{"formula": "Zn2GeO4", "sg": "I-42d", "case": "(110) surface, 5.0 Å film", "xc": "GGA-PBEsol", "surface energy [J/m²]": 0.79}